Simulation summary

Task: estimate the r²SCAN+rVV10 result for Bi1 Rh3 S6 (R-3m).
Answer: mean atomic volume 19.0 Å3/atom

Task: estimate the r²SCAN+rVV10 result for B14 Se5 (P2₁/m).
Answer: compression modulus 89 GPa